Calculated properties

crystal	case	method	remark	result
amorphous InGaZnO_x (In/Ga/Zn molar ratio 1/4/1)	Zn atom (bonded to 4 O; 3.95 Å from the defect) at an O vacancy holding one H (charge -1; as H on metal; the missing O was bonded to 3 Ga; nearest metals Ga at 1.5 Å, Ga at 1.6 Å, Ga at 2.1 Å, Ga at 2.7 Å and Ga at 3.4 Å)	r²SCAN	such values missed their lab check; a learned potential made the glass; metals trap two of the electrons, and in HSE06 such forms are almost never as stable as charge +1	⁶⁷Zn quadrupolar coupling constant C_Q 24.8 MHz; electric field gradient asymmetry parameter 0.65
low-density amorphous InGaZnO4 (5.24 g/cm³)	Zn atom (bonded to 3 O; to 4 O without the defect; 2.61 Å from the defect) at an O vacancy (charge 0; the missing O was bonded to 1 Ga and 3 Zn; nearest metals Ga at 1.6 Å, Zn at 1.7 Å, Zn at 2.5 Å, Zn at 2.6 Å and Zn at 3.7 Å)	HSE06 on r²SCAN geometries	such values missed their lab check; a learned potential made the glass	⁶⁷Zn quadrupolar coupling constant C_Q -50.0 MHz
amorphous Ga-Zn-O with Ga:Zn = 1:5	Zn atom (bonded to 4 O; 3.84 Å from the defect) (the higher in coupling of 2 such) at an O vacancy holding two H (charge +2; as one H on metal and a hydroxyl; the missing O was bonded to 4 Zn; nearest metals Zn at 2.1 Å, Zn at 2.2 Å, Zn at 2.3 Å, Zn at 2.8 Å and Zn at 3.7 Å)	r²SCAN	such values missed their lab check; a learned potential made the glass; the sign means little, as η is near 1	⁶⁷Zn quadrupolar coupling constant C_Q 30.4 MHz; electric field gradient asymmetry parameter 0.92
amorphous In-Zn oxide (In:Zn = 1:5)	Zn atom (bonded to 5 O; 2.37 Å from the defect) at interstitial H (charge +1; as a hydroxyl; nearest metals Zn at 2.3 Å, Zn at 2.4 Å, Zn at 2.4 Å, Zn at 2.5 Å and Zn at 2.9 Å)	LAK on r²SCAN geometries	such values missed their lab check; a learned potential made the glass; includes a lasting rearrangement of the glass	⁶⁷Zn quadrupolar coupling constant C_Q 20.6 MHz
amorphous InGaZnO_x (In/Ga/Zn molar ratio 3/1/2)	Zn atom (bonded to 4 O at 1.96 to 2.10 Å), quenched, defect-free, sample ID 4	LAK on r²SCAN geometries	such values missed their lab check; a learned potential made the glass	⁶⁷Zn quadrupolar coupling constant C_Q -22.9 MHz
amorphous In-Zn-O with In:Zn = 1:1	Zn atom (neighbours O at 1.89, 1.91, 2.16 and 2.36 Å; H at 1.88 Å; nearest metal In at 3.17 Å; 1.86 Å from the defect) at an O vacancy holding one H (charge +1; as H on metal; the missing O was bonded to 1 In and 3 Zn; nearest metals Zn at 1.9 Å, In at 1.9 Å, Zn at 2.1 Å, Zn at 2.6 Å and Zn at 3.3 Å)	HSE06 on r²SCAN geometries	such values missed their lab check; a learned potential made the glass	⁶⁷Zn quadrupolar coupling constant C_Q -32.5 MHz; electric field gradient asymmetry parameter 0.46
amorphous InGaZnO_x (In/Ga/Zn molar ratio 4/1/1)	Zn atom (bonded to 6 O at 2.05 to 2.33 Å), quenched, defect-free, sample ID 1	r²SCAN with semicore states	such values missed their lab check; a learned potential made the glass	⁶⁷Zn quadrupolar coupling constant C_Q 11.4 MHz
amorphous In-Zn-O with In:Zn = 1:3	Zn atom (bonded to 4 O; 2.40 Å from the defect) at an O vacancy (charge 0; the missing O was bonded to 1 In and 3 Zn; nearest metals Zn at 1.7 Å, In at 1.9 Å, Zn at 2.1 Å, Zn at 2.4 Å and Zn at 3.2 Å)	r²SCAN	such values missed their lab check; a learned potential made the glass; it may ionize in a larger cell; the sign means little, as η is near 1	⁶⁷Zn quadrupolar coupling constant C_Q -25.9 MHz; electric field gradient asymmetry parameter 0.94
amorphous In-Ga-Zn oxide (In:Ga:Zn = 2:1:1)	Zn atom (bonded to 4 O; to 5 O without the defect; 2.05 Å from the defect) at an O vacancy (charge 0; the missing O was bonded to 2 Ga and 1 Zn; nearest metals Ga at 1.4 Å, Ga at 1.5 Å, Zn at 2.1 Å, Ga at 2.8 Å and Ga at 3.7 Å)	LAK on r²SCAN geometries	such values missed their lab check; a learned potential made the glass	⁶⁷Zn quadrupolar coupling constant C_Q -41.6 MHz
amorphous InGaZnO_x (In/Ga/Zn molar ratio 1/1/4)	Zn atom (bonded to 4 O; 3.87 Å from the defect) (the higher in coupling of 2 such) at an O vacancy holding two H (charge 0; as two H on metals; the missing O was bonded to 1 Ga and 2 Zn; nearest metals Zn at 1.8 Å, Zn at 1.9 Å, Ga at 2.4 Å, Zn at 3.3 Å and Ga at 3.3 Å)	LAK on r²SCAN geometries	such values missed their lab check; a learned potential made the glass	⁶⁷Zn quadrupolar coupling constant C_Q 23.0 MHz
amorphous In-Ga-Zn oxide (In:Ga:Zn = 2:1:3)	Zn atom (bonded to 4 O; 3.66 Å from the defect) at an O vacancy holding two H (charge +2; as one H on metal and a hydroxyl; the missing O was bonded to 1 In and 3 Zn; nearest metals Zn at 1.7 Å, Zn at 2.2 Å, Zn at 2.2 Å, In at 2.5 Å and Zn at 3.0 Å)	r²SCAN	such values missed their lab check; a learned potential made the glass	⁶⁷Zn quadrupolar coupling constant C_Q 29.3 MHz; electric field gradient asymmetry parameter 0.73
amorphous In-Zn-O with In:Zn = 1:2	Zn atom (bonded to 3 O; to 4 O without the defect; 2.76 Å from the defect) at interstitial H (charge -1; as a hydroxyl; nearest metals Zn at 2.5 Å, Zn at 2.5 Å, In at 2.5 Å, Zn at 2.6 Å and Zn at 2.8 Å)	r²SCAN	such values missed their lab check; a learned potential made the glass; metals trap two of the electrons, and in HSE06 such forms are almost never as stable as charge +1	⁶⁷Zn quadrupolar coupling constant C_Q 17.7 MHz; electric field gradient asymmetry parameter 0.47
amorphous InGaZnO_x (In/Ga/Zn molar ratio 5/1/3)	Zn atom (bonded to 4 O; 2.81 Å from the defect) at interstitial H (charge -1; as H on metal; nearest metals Zn at 1.7 Å, Ga at 1.7 Å, Zn at 2.8 Å, Zn at 2.9 Å and Ga at 3.1 Å)	HSE06 on r²SCAN geometries	such values missed their lab check; a learned potential made the glass; usually not the lowest form at this charge; includes a lasting rearrangement of the glass	⁶⁷Zn quadrupolar coupling constant C_Q -30.0 MHz
amorphous InGaZnO_x (In/Ga/Zn molar ratio 1/1/2)	Zn atom (bonded to 4 O at 1.92 to 2.15 Å), quenched, defect-free, sample ID 6	LAK on r²SCAN geometries	such values missed their lab check; a learned potential made the glass	⁶⁷Zn quadrupolar coupling constant C_Q -23.1 MHz
amorphous InGaZnO_x (In/Ga/Zn molar ratio 1/3/2)	Zn atom (bonded to 4 O; 3.05 Å from the defect) at interstitial H (charge -1; as H on metal; nearest metals Zn at 1.8 Å, In at 1.8 Å, Ga at 2.6 Å, Zn at 2.9 Å and Zn at 3.0 Å)	r²SCAN	such values missed their lab check; a learned potential made the glass; usually not the lowest form at this charge	⁶⁷Zn quadrupolar coupling constant C_Q 31.1 MHz; electric field gradient asymmetry parameter 0.39